Simulation summary

r2SCAN ΔSCF on r2SCAN+rVV10 geometries run on hydroxylated α-Al2O3(0001) surface with 15.3 bridging OH groups per nm², surface O atom (bonded to H and 2 Al, and to Ru of the adsorbate; donating 2 H bonds to O; 0.1 Å above the adsorbate-free surface's top heavy atom) beside the adsorbed product of the step Ru(dmbd)(CO)3 → Ru(dmbd)(CO)2* + CO (dmbd = 2,3-dimethylbutadiene), coverage 0.73 per nm² (remark: its lab check passed, but had no case like this; the product may have lower forms) finished: O 1s XPS peak position on a binding-energy scale zeroed at the adsorbate-free surface's vacuum level and calibrated with one measured line = 535.70 eV, ΔE_B(O 1s) relative to the substrate line = 1.46 eV, initial-state component of the O 1s binding energy shift with respect to the substrate line = 1.40 eV, relaxation contribution to the O 1s chemical shift with respect to the substrate peak = 0.06 eV
HISS run on monoclinic ZrO2 (space group P21/c), Rh on Zr's site, net spin 1 μB at charge 0 and 0 μB at charge -1 (remark: such values missed their lab check) finished: luminescence band width at 0 K for capture of an electron by the defect with charge 0 = 0.58 eV
r2SCAN-D4//ωB97X-D3(BJ) run on gas-phase reaction SiCl(CH3)3 + Si(O)(OSiH3)3 → SiCl(CH2)(CH3)2 + Si(OH)(OSiH3)3, second reactant: a molecular model of a non-bridging oxygen, which is an Si-O radical; surface modeled: silica (remark: not checked against measurements) finished: Δ‡H at 298 K (doublet PES, referenced to separated reactants) = -36.0 kJ mol⁻¹
HSE06 + Boltzmann transport with a constant relaxation time run on PbNb3S6 (lead niobium sulfide) (space group #193), r2SCAN structure (remark: the same calculation in r2SCAN missed its lab check on Hall coefficients for a constant mean free path; so anisotropic that a polycrystal's value can lie far from the mean; numerically unsure, as it hardly conducts in one direction) finished: ordinary Hall coefficient R_0 at 295 K in a weak field parallel to a (negative for electron-like carriers) = 5.46 ×10⁻¹⁰ m³/C, weak-field ordinary Hall constant at 295 K for a c-axis field (positive if hole-like) = 14.8 ×10⁻¹⁰ m³/C, directionally averaged low-field Hall coefficient R_0 at T = 295 K = 8.56 ×10⁻¹⁰ m³/C